Computed values

Al5Pt3Mg (space group Imm2, #44) / r²SCAN / total magnetic moment per atom: 0.00 μB/atom
GdZrO4 (space group P-1) / r²SCAN / formation enthalpy: -3.36 eV/atom
TbAg8K5F32(110) surface (space group P422, #89) / r²SCAN (remark: 4f levels left out) / ionisation energy: 8.14 eV
Sc4BN5 (space group Cc, #9) / r²SCAN / formation enthalpy: -1.98 eV/atom
V5Si3 (space group I4/mcm), (110) surface / r²SCAN / surface energy σ: 2.77 J/m²
MnCoNaRbSe3 (space group C2/m, #12) / r²SCAN / maximum magnetic moment on an individual atom: 4.09 μ_B / net magnetization: 0.00 T / ferromagnetic stabilization energy relative to the lowest competing magnetic order: -186 meV per magnetic atom
Ti5Ni3Cl24 (space group C2/m, #12) / r2SCAN+U+rVV10 / atomic volume: 23.8 Å3/atom
GeIrF8 (space group C2/c, #15) / r2SCAN+rVV10 (remark: the magnetic order is undecided) / maximum magnetic moment on an individual atom: 0.44 μ_B / net magnetization: 0.00 T / ferromagnetic stabilization energy relative to the lowest competing magnetic order: -1 meV per magnetic atom
Mn4WSiB2(114) surface (space group I4/mcm, #140) / r²SCAN / surface energy σ: 2.25 J/m²
VSn2O4F (space group P21/c, #14) / r2SCAN+rVV10 / atomic volume: 13.4 Å3/atom
MoMgF8 (space group P2/c, #13) / HSE06+D3 / atomic volume: 13.5 Å3/atom
Ag3PdGaO4 (space group P-1) / PET-MAD, harmonic, on a structure that the potential relaxed and DFT didn't / MLIP-predicted lowest ω_opt(Γ) (< 0 if imaginary): 29 cm^-1 / ω_max(Γ) (MLIP, no LO-TO splitting): 643 cm^-1 / minimum phonon frequency over cell-doubling q-points with a machine-learned interatomic potential (negative values denote imaginary frequencies): 23 cm^-1 / largest imaginary phonon frequency from a machine-learning potential (given as negative, 0 if none): 0 cm^-1 / highest phonon frequency from a machine-learned interatomic potential: 655 cm^-1 / MLIP-predicted mean phonon wavenumber: 288 cm^-1
Fe24AsS23 (space group P4mm, #99) / r²SCAN / atomic volume: 19.6 Å3/atom
GaCu3O6 (space group P21/c, #14) / r²SCAN / total magnetic moment per atom: 0.00 μB/atom
RhBF6 (space group P-1, #2) / r²SCAN / density: 4.02 g/cm³ / formation energy with respect to competing phases: 30 meV atom⁻¹ / cohesive energy (E_coh): 4.49 eV/atom
Cu2ZnSiSeS3 (space group Cm) / HSE / computed E_gap: 2.28 eV